Simulation summary

Task: estimate the r2SCAN result for Ta$_{3}$NbPt (space group #11).
Answer: interband contribution to ε$_{2}$ at 3 eV 17 and interband contribution to ε$_{2}$ at 5 eV 15

Q: What does r2SCAN+rVV10 give for CsCaDyCl$_{6}$ (space group #149)?
A: The formation enthalpy is -2.67 eV atom⁻¹.

Task: estimate the r2SCAN result for B2 cobalt aluminide (space group #221).
Answer: reflectivity for light of wavelength 450 nm 40 %, reflectivity for light of wavelength 550 nm 50 %, reflectivity for light of wavelength 633 nm 51 % and reflectivity for light of wavelength 650 nm 51 %

Task: estimate the r2SCAN result for BaLaMg2Rh (space group P4/mmm).
Answer: number of electrons in occupied 4d states per Rh atom 8.6 and band center ε_4d − E$_{F}$ of occupied Rh states -2.59 eV

Q: What does r2SCAN give for Y$_{3}$MgAg$_{3}$In$_{2}$ (space group #38)?
A: The average Bader volume per Y atom is 17.5 Å3, the average Bader volume per Mg atom is 8.4 Å3, the average Bader volume per Ag atom is 31.2 Å3 and the average Bader volume per In atom is 27.5 Å3.

Q: What does r2SCAN+rVV10 give for C$_{9}$H$_{11}$NO$_{5}$ (space group #4)?
A: The distance to the convex hull is 261 meV per atom, the cohesive energy (E$_{coh}$) is 4.78 eV atom⁻¹ and the ρ is 1.61 g/cc.

Q: What does r2SCAN give for Pd$_{9}$PtZn$_{2}$ (space group #123)?
A: The first-neighbor distance r(Pd–Pd) is 2.73 Å, the minimum Pd–Zn interatomic distance is 2.73 Å and the minimum Pd–Pt interatomic distance is 2.74 Å.

Q: What does r2SCAN+rVV10 give for YInCl4 (space group C2/c)?
A: The ΔE(VB1–VB2) is 0.50 eV.